We ran r2SCAN+rVV10 on a single Al adatom at an A-type step on Al(111) and found that its d(Al)_min at the bottom of the step is 2.70 Å and its magnitude of the Hirshfeld spin moment at the step's foot is 0.00 μB.